{"formula": "ZrSn₂PtSe₈", "sg": "#10", "case": "2D form, 1-layer", "xc": "DFT (LDA)", "IP [eV]": 5.89}